As2 Ga1 In4 Sb3(100) surface (space group Imm2, No. 44), 8.9 Å slab by hybrid DFT (HSE06) → electron affinity (EA) 3.8 eV
roterbärite (CuPdBiSe$_3$), (010) surface plane, 7.9 Å slab by rMS-RPBEl → electron affinity (EA) 4.6 eV
Ga4 In2 Se1 Te5, nanosheet by r2SCAN+D4 (remark: doubtful) → electron affinity (EA) 3.5 eV
CaHOF (space group Pmn21), (100) surface, 7.0 Å film by hybrid DFT (HSE06) → electron affinity (EA) 1.3 eV
Hg2 S3 Te1 Zn2(11-20) surface (space group P3m1, No. 156), 4.0 Å slab by HISS → electron affinity (EA) 3.3 eV
Al5 As1 P1 Sb3(010) surface (space group Imm2, No. 44), 6.3 Å slab by HSE12 → electron affinity (EA) 4.8 eV
Cr1 K1 O6 Os1(11-20) surface (space group P312, No. 149), 5.1 Å slab by hybrid DFT (HSE06) (remark: not the ground state; doubtful: this k-mesh is coarse for a metal) → electron affinity (EA) 3.8 eV
F6 Ra1 Sn1(11-20) surface (space group R-3, No. 148), 3.8 Å slab by hybrid DFT (HSE06) → electron affinity (EA) 2.8 eV